Calculated properties

## Ba2O6SnTi (Fm-3m), V_O center
DFT-HSE06 results
ε(0/2+) − E_v: 2.63 eV
E_c − ε(0/2+): 1.86 eV

## monoclinic bismuth scandate, Cl_O center, Wyckoff site 8f, x = 0.16, y = 0.46, z = 0.37
r²SCAN with HSE06 band edges results
ε(0/+) − E_v: 3.36 eV
donor ionization energy (0/+): 0.53 eV

## Lu2Ge2O7 (lutetium pyrogermanate) (P-1), V_O center, site multiplicity 2, Wyckoff letter i, coordinates 0.04, 0.9, 0.64
DD-RSH-CAM results
remark: further charges may be stable
ε(0/2+) − E_v: 4.62 eV
E_c − ε(0/2+): 2.29 eV

## Cs2HfF6 (cesium hexafluorohafnate) (P-3m1), V_F center
r²SCAN with HSE06 band edges results
ε(0/+) − E_v: 7.21 eV
donor ionization energy (0/+): 2.36 eV
acceptor ionization energy (-/0): 8.85 eV
E_c − ε(-/0): 0.72 eV

## In2P4Sr3 (Pnnm), Mg_In center
r²SCAN+rVV10 with HSE06 band edges results
remark: further charges may be stable
acceptor ionization energy (-/0): 0.10 eV
E_c − ε(-/0): 1.23 eV

## cubic yttria, F_O–Al_Y
PBE0 results
ε(+/2+) − E_v: 1.02 eV
ε(0/+) − E_v: 5.38 eV
acceptor ionization energy (-/0): 5.42 eV

## monoclinic hafnia (P2_1/c), Y_Hf–Si_Hf
DFT-r2SCAN results
remark: some electrons of Si_Hf–Y_Hf(-2) may be the host's own
ε(2-/-) − E_v: 4.24 eV

## LaMgO6SrTa (Pc), V_O center, Wyckoff position 2a (0.0, 0.48, 0.79)
r²SCAN with HSE06 band edges results
ε(+/2+) − E_v: 3.54 eV
E_c − ε(+/2+): 2.26 eV
ε(0/+) − E_v: 4.33 eV
donor ionization energy (0/+): 1.47 eV
acceptor ionization energy (-/0): 5.10 eV
E_c − ε(-/0): 0.70 eV

## Sr3WO6 (tristrontium tungstate) (P2_1/c), La_Sr center, Wyckoff position 2a (0, 0, 0)
r²SCAN with HSE06 band edges results
remark: further charges may be stable
ε(0/+) − E_v: 3.50 eV
donor ionization energy (0/+): 1.03 eV

## ordered ZnTe0.5Se0.5 (P3m1), Li_Zn center, Wyckoff position 1a (0, 0, 0)
DD-RSH-CAM results
acceptor ionization energy (-/0): 0.08 eV
E_c − ε(-/0): 1.89 eV

## MgSiAsP (Cc), As vacancy
DD-RSH-CAM results
acceptor ionization energy (-/0): 1.30 eV
E_c − ε(-/0): 0.71 eV

## MgCd2ZnSe4 (I-4), Ni on Mg's site
r²SCAN+rVV10 with HSE06 band edges results
ε(0/+) − E_v: 0.43 eV
donor ionization energy (0/+): 1.80 eV
acceptor ionization energy (-/0): 2.04 eV
E_c − ε(-/0): 0.19 eV

## hexagonal lanthana (P-3m1), O_i–Hf_La
DFT-HSE06 results
ε(+/2+) − E_v: 0.53 eV
E_c − ε(+/2+): 4.78 eV
ε(-/+) − E_v: 1.91 eV
E_c − ε(-/+): 3.40 eV

## B2MgO5Sr (P2_1/c), La_Sr center
DFT-HSE06 results
ε(-/+) − E_v: 5.40 eV
E_c − ε(-/+): 1.22 eV

## epsilon-molybdenum(VI) oxide, Ni_Mo center
DFT-HSE06 results
ε(0/+) − E_v: 0.86 eV
donor ionization energy (0/+): 2.69 eV
acceptor ionization energy (-/0): 1.74 eV
E_c − ε(-/0): 1.80 eV
ε(3-/-) − E_v: 3.36 eV
E_c − ε(3-/-): 0.18 eV

## As3Ge3Rb (Pnma), V_Rb center
r²SCAN+rVV10 with HSE06 band edges results
acceptor ionization energy (-/0): 0.06 eV
E_c − ε(-/0): 1.16 eV